First-principles data

When a pair of substitutional silicon (replacing molybdenum) and interstitial hydrogen atoms in molybdenum (Mo) in Im-3m (108-site supercell) is calculated with PBEsol on rescaled r2SCAN geometries (remark: not checked against measurements; only an order of magnitude, with no vibrational entropy), the base-10 logarithm of the mass-action constant for pair formation at 100 °C (dilute solution, concentrations per host atom) is 1.6 and the base-10 logarithm of the mass-action constant for pair formation at 400 °C (dilute solution, concentrations per host atom) is 1.4.
We ran RPBE on rescaled r2SCAN geometries on the Mo-N pair (Mo on Ru's site and interstitial N) in Ru in P63/mmc (96-site supercell) (remark: not checked against measurements; only an order of magnitude, with no vibrational entropy) and found that its base-10 logarithm of the mass-action constant for pair formation at 100 °C (dilute solution, concentrations per host atom) is 6.1 and its base-10 logarithm of the mass-action constant for pair formation at 400 °C (dilute solution, concentrations per host atom) is 3.7.